PET-OMat-S (machine-learned potential) predicts that the neutral V_{Ag} defect (next to 6 Ag and 6 Pd) in Pd7Ag5 (No. 25) (36-atom cell, Pd-rich) has a formation energy of 1.0 eV.
DFT-PBEsol predicts that a (010) slab of Mn5FeCo6 (No. 65) (11.9 Å film) has a γ_surf of 2.8 J m-2.
r2SCAN+SOC gives the Ti_{Hf} defect (site 2 of 2) in Hf5NbN6 (No. 155) (1 in 20) (remark: doubtful: it includes the strain energy of another functional's geometry) an energy of substitution of 0.3 eV.
DFT-PBEsol gives the (101) surface of PdAuIn4 (P4/mmm) (11.1 Å film) a workfunction of 4.1 eV.
DFT-PBEsol gives Zr3C2N (No. 164) an atomic volume of 12 A^3/atom.
HSE03 gives a (100) slab of Cs2CaCl2I2 (No. 139) (10.8 Å film) a computed energy band gap of 4.5 eV.
DFT-HSE06 predicts that the Pt_{Pd} defect (next to 8 Pd and 4 Ta) in TaPd6Bi (No. 123) (1 in 24) has an energy of substitution of -0.3 eV.
rMS-RPBEl gives the (110) surface of Rh3PtAl4 (P4/mmm) (10.4 Å film) a workfunction of 4.7 eV.
DFT-r2SCAN predicts that a (11-20) slab of BeCd3S2Te2 (No. 160) (4.2 Å film) has a computed smallest valence-to-conduction band gap at the same k-point of 2.701 eV.
rSCAN predicts that SnGeCSi5 (P222) has a N(E) within ~0.4 eV of EF of 0.141 states/eV per atom.
DFT-HSE06 predicts that MgHgZn2S4 (Cm) has a computed energy band gap of 2.4 eV.
r2SCAN+rVV10 gives Y5AsSb4 (No. 139) a computed energy band gap of 0.0 eV.
r2SCAN-L gives ZrTi3Se8 (No. 166) (remark: doubtful: it includes the strain energy of another functional's geometry) a heat of formation of -1.3 eV atom⁻¹.
DFT-HSE06 gives the (110) surface of Ti2Te (I4/mmm) (12.3 Å film) a workfunction of 3.5 eV.
r2SCAN-L gives ScCu5Sn2 (P4/mmm) a N(E) within ~0.4 eV of EF of 0.328 states/eV per atom.
DFT-r2SCAN gives the Ni_{Li} defect (site 1 of 2) in wurtz-kesterite Li2ZnGeSe4 (1 in 8) a computed largest Eg near the Fermi energy of 0.668 eV and a computed energy of the lowest unoccupied state relative to the highest occupied state of 0.668 eV. Experimentally, undoped Li2ZnGeSe4 (monoclinic, Pc) has a band gap of 2.5 eV (approximate value).